First-principles data

1. palladium sulfide (Pd₄S) (P4̄2₁c): TM theoretical VBM–CBM gap 0.00 eV